La5Pd5Zn2 in C2/m by DFT (r2SCAN) -> σ_abs/V for a small spherical nanoparticle in water at λ = 400–700 nm 21 μm²/μm³, σ_abs/V for a small spherical nanoparticle in water at λ = 700–1350 nm 6.0 μm²/μm³
ZrTaMo2 in Imm2 by DFT (r2SCAN) -> σ_abs/V for a small spherical nanoparticle in water at λ = 400–700 nm 11 μm²/μm³, σ_abs/V for a small spherical nanoparticle in water at λ = 700–1350 nm 4.2 μm²/μm³
Ag3Ni2O4 in P6_3/mmc by DFT (r2SCAN) -> σ_abs/V for a small spherical nanoparticle in water at λ = 400–700 nm 18 μm²/μm³, σ_abs/V for a small spherical nanoparticle in water at λ = 700–1350 nm 12 μm²/μm³
Ag4SiTe5 in I4 by r2SCAN+rVV10 -> σ_abs/V for a small spherical nanoparticle in water at λ = 400–700 nm 17 μm²/μm³, σ_abs/V for a small spherical nanoparticle in water at λ = 700–1350 nm 9.4 μm²/μm³
WRhIr2 in Amm2 by DFT (r2SCAN) -> σ_abs/V for a small spherical nanoparticle in water at λ = 400–700 nm 5.9 μm²/μm³, σ_abs/V for a small spherical nanoparticle in water at λ = 700–1350 nm 3.3 μm²/μm³
Ga3Ge in Pm-3m by DFT (r2SCAN) -> σ_abs/V for a small spherical nanoparticle in water at λ = 400–700 nm 2.5 μm²/μm³, σ_abs/V for a small spherical nanoparticle in water at λ = 700–1350 nm 0.70 μm²/μm³
Y5Sn2Ge2 in Cmce by DFT (r2SCAN) -> σ_abs/V for a small spherical nanoparticle in water at λ = 400–700 nm 17 μm²/μm³, σ_abs/V for a small spherical nanoparticle in water at λ = 700–1350 nm 6.4 μm²/μm³
PtAsTe4 in C2/m by r2SCAN+rVV10 -> σ_abs/V for a small spherical nanoparticle in water at λ = 400–700 nm 12 μm²/μm³, σ_abs/V for a small spherical nanoparticle in water at λ = 700–1350 nm 2.8 μm²/μm³
VIr7 in Fm-3m by DFT (r2SCAN) -> σ_abs/V for a small spherical nanoparticle in water at λ = 400–700 nm 7.0 μm²/μm³, σ_abs/V for a small spherical nanoparticle in water at λ = 700–1350 nm 2.4 μm²/μm³
Sc4Bi2AsTe in P2/m by r2SCAN+rVV10 -> σ_abs/V for a small spherical nanoparticle in water at λ = 400–700 nm 12 μm²/μm³, σ_abs/V for a small spherical nanoparticle in water at λ = 700–1350 nm 6.2 μm²/μm³
L12-ordered Cu3Ag by DFT (r2SCAN) -> σ_abs/V for a small spherical nanoparticle in water at λ = 400–700 nm 31 μm²/μm³, σ_abs/V for a small spherical nanoparticle in water at λ = 700–1350 nm 0.73 μm²/μm³
La2Cu3Ga4Al in P-4m2 by DFT (r2SCAN) -> σ_abs/V for a small spherical nanoparticle in water at λ = 400–700 nm 17 μm²/μm³, σ_abs/V for a small spherical nanoparticle in water at λ = 700–1350 nm 6.6 μm²/μm³
Rb2SrInSb2 in Ibam by r2SCAN+rVV10 -> σ_abs/V for a small spherical nanoparticle in water at λ = 400–700 nm 11 μm²/μm³, σ_abs/V for a small spherical nanoparticle in water at λ = 700–1350 nm 4.4 μm²/μm³
Sc3Pd12In in P4/mmm by DFT (r2SCAN) -> σ_abs/V for a small spherical nanoparticle in water at λ = 400–700 nm 10 μm²/μm³, σ_abs/V for a small spherical nanoparticle in water at λ = 700–1350 nm 5.8 μm²/μm³
Ti2Pd6Au in C2/m by DFT (r2SCAN) -> σ_abs/V for a small spherical nanoparticle in water at λ = 400–700 nm 8.0 μm²/μm³, σ_abs/V for a small spherical nanoparticle in water at λ = 700–1350 nm 3.3 μm²/μm³
Hf2Zr3Zn3 in Immm by DFT (r2SCAN) -> σ_abs/V for a small spherical nanoparticle in water at λ = 400–700 nm 14 μm²/μm³, σ_abs/V for a small spherical nanoparticle in water at λ = 700–1350 nm 4.3 μm²/μm³
BaPd6Ga12 in R-3m by DFT (r2SCAN) -> σ_abs/V for a small spherical nanoparticle in water at λ = 400–700 nm 12 μm²/μm³, σ_abs/V for a small spherical nanoparticle in water at λ = 700–1350 nm 3.7 μm²/μm³
Ca2MgGa2 in C2/m by DFT (r2SCAN) -> σ_abs/V for a small spherical nanoparticle in water at λ = 400–700 nm 24 μm²/μm³, σ_abs/V for a small spherical nanoparticle in water at λ = 700–1350 nm 6.1 μm²/μm³
Sr2Ga2Ge in C2/m by DFT (r2SCAN) -> σ_abs/V for a small spherical nanoparticle in water at λ = 400–700 nm 17 μm²/μm³, σ_abs/V for a small spherical nanoparticle in water at λ = 700–1350 nm 6.3 μm²/μm³
ScHfNiIr in F-43m by DFT (r2SCAN) -> σ_abs/V for a small spherical nanoparticle in water at λ = 400–700 nm 17 μm²/μm³, σ_abs/V for a small spherical nanoparticle in water at λ = 700–1350 nm 7.5 μm²/μm³
Ni4Be3Si in R-3m by DFT (r2SCAN) -> σ_abs/V for a small spherical nanoparticle in water at λ = 400–700 nm 28 μm²/μm³, σ_abs/V for a small spherical nanoparticle in water at λ = 700–1350 nm 5.6 μm²/μm³
Ta3V8Al in P3m1 by DFT (r2SCAN) -> σ_abs/V for a small spherical nanoparticle in water at λ = 400–700 nm 10 μm²/μm³, σ_abs/V for a small spherical nanoparticle in water at λ = 700–1350 nm 3.7 μm²/μm³
Zr3Co2IrGa3 in P-62m by DFT (r2SCAN) -> σ_abs/V for a small spherical nanoparticle in water at λ = 400–700 nm 10 μm²/μm³, σ_abs/V for a small spherical nanoparticle in water at λ = 700–1350 nm 3.9 μm²/μm³
Ti6PtSe2 in P-62m by DFT (r2SCAN) -> σ_abs/V for a small spherical nanoparticle in water at λ = 400–700 nm 13 μm²/μm³, σ_abs/V for a small spherical nanoparticle in water at λ = 700–1350 nm 3.7 μm²/μm³